First-principles data

| compound | symmetry | case | functional | remark | surface energy [J/m²] |
|---|---|---|---|---|---|
| Bi3LuO36Ta12 | No. 8 | (001) surface plane | r²SCAN | - | 1.2 |
| GeNiO6Te | No. 102 | (201) surface plane | r2SCAN+U | may be polar | 1.5 |
| Ag3BeTe4 | No. 121 | (112) surface plane | r²SCAN | - | 0.1 |
| BaBi2Ta2O9 | I4/mmm | (103) surface | r²SCAN | - | 1.0 |
| Al3TaZr4 | No. 140 | (301) surface plane | PBEsol | - | 2.1 |
| GeO6PbTe | No. 149 | (0001) surface plane | r2SCAN+rVV10 | - | 0.6 |
| AlRb6Sb3 | No. 11 | (011) surface plane | r2SCAN+rVV10 | - | 0.3 |
| chalcopyrite zinc tin arsenide | No. 122 | (116) surface plane | r²SCAN | - | 0.7 |
| GeMgO6Te | No. 163 | (0001) surface plane | r²SCAN | - | 0.9 |
| WC-type vanadium nitride | No. 187 | (21-31) surface plane | PBEsol | - | 3.7 |
| MoTaTe4 | No. 31 | (001) surface plane | r2SCAN+D4 | - | 0.2 |
| C3GaTi4 MAX phase | - | (10-12) surface plane | r²SCAN | - | 2.4 |
| Al14Ca13 | No. 12 | (11-2) surface plane | r²SCAN | - | 0.8 |
| AsMgTl | No. 129 | (001) surface plane | optB86b-vdW | - | 0.3 |
| Au3CsSi2 | No. 59 | (110) surface plane | r²SCAN | - | 0.5 |
| HfPt8 | No. 139 | (411) surface plane | r²SCAN | - | 2.0 |
| RbZnPO4 | P21 | (100) surface | r²SCAN | - | 0.5 |
| CdGa4Sb4Se | No. 160 | (11-23) surface plane | r²SCAN | - | 0.6 |
| Sr3Bi5 | Fdd2 | (031) surface | r²SCAN | - | 0.4 |
| Co2Fe7 | No. 164 | (11-21) surface plane | r²SCAN | - | 2.8 |
| Ni9SnSr2 | No. 65 | (110) surface plane | r²SCAN | - | 1.4 |
| Mg3Sc | No. 221 | (211) surface plane | r²SCAN | - | 1.1 |
| Ge4Pd4Pr3 | No. 71 | (001) surface plane | r²SCAN | - | 1.1 |
| Ge2NiRh | No. 26 | (010) surface plane, spin-restricted | r²SCAN | - | 1.6 |